## (001) HfAg surface in #129, film thickness 6.5 Å
rev-vdW-DF2 results
density of states within about 0.2 eV of the Fermi energy: 2.018 states/eV per atom

## (010) Cu$_4$ZnAl surface in #12, film thickness 3.5 Å
r2SCAN+D3(BJ) results
remark: doubtful
density of states within about 0.2 eV of the Fermi energy: 0.498 states/eV per atom

## ZrPtNi$_4$ in #216, neutral N interstitial, 24-atom host supercell, chemical potentials taken from the elemental phases
r2SCAN results
E$_f$: 1.40 eV

## Yb7Au3 in P63mc, neutral Yb vacancy (site 3 of 3), 40-atom cell
r2SCAN results
maximum change in position of a host atom: 0.287 Å

## Sc$_2$AlSi$_2$ in #71, neutral Si vacancy, 40-atom simulation cell
r2SCAN results
mean radial shift ⟨Δr⟩ of the defect's first neighbours (negative if inward): -0.097 Å
maximum change in position of a host atom: 0.190 Å

## V$_2$CoPd in #123, substitutional Ag on the Pd site, 1 out of 8
r2SCAN+SOC results
density of states within about 0.4 eV of the Fermi energy: 0.986 states/eV per atom

## TaMnRh$_6$ in #123
BEEF-vdW results
net spin moment: 0.42 μ_B/atom

## GaBNP, neutral Ga-on-B antisite in a sheet, 32-atom simulation cell
PBEsol+D3 results
remark: doubtful
ionization energy: 5.36 eV